Simulation summary

r2SCAN predicts that Sc2Zr2Se3S3 (No. 6) has a bulk modulus of 48 GPa.
SevenNet-l3i5 (machine-learned potential) gives Sc2TaNbO8 (No. 3) a bulk modulus of 169 GPa.
In experiments on Ni3Al (γ', Pm-3m), the bulk modulus is 174.3 GPa. PBEsol gives D022 trinickel aluminide a bulk modulus of 202 GPa.
PET-OMat-S (machine-learned potential) predicts that Mn3Co5Ni2 (No. 156) has a bulk modulus of 126 GPa.
PET-OMat-S (machine-learned potential) predicts that V2CrMo (No. 123) has a bulk modulus of 216 GPa.
PET-OMAD-S (machine-learned potential) gives Zr6AgSn (No. 200) a bulk modulus of 100 GPa.
PET-OMat-S (machine-learned potential) predicts that Ta4Mo2C3 (No. 156) (cell parameters taken from Ta4Cr2C3) has a bulk modulus of 332 GPa.
PBEsol predicts that Na2Zn2GeSn (No. 187) has a bulk modulus of 34 GPa.
r2SCAN gives FeCoGa (No. 107) (remark: doubtful) a bulk modulus of 152 GPa.
SevenNet-l3i5 (machine-learned potential) predicts that Hf2Mo (No. 12) (remark: doubtful: it relaxed to a cell whose proportions differ from the given one's by over 8%) has a bulk modulus of 141 GPa.
PET-OMat-S (machine-learned potential) predicts that RhNi2Cu2Al5 (No. 99) has a bulk modulus of 146 GPa.
PET-OMat-S (machine-learned potential) gives TiMnPd6 (No. 123) a bulk modulus of 155 GPa.
MACE-MPA-0 (machine-learned potential) gives Ca2Co2SiN (No. 71) a bulk modulus of 74 GPa.
MACE-MPA-0 (machine-learned potential) predicts that Ru3Ni5 (Cmmm) has a bulk modulus of 230 GPa.
PBEsol predicts that NiGaSe2 (P-4m2) has a bulk modulus of 75 GPa.
r2SCAN gives Y2PbSi (No. 38) (cell parameters taken from Y2SiGe) a bulk modulus of 129 GPa.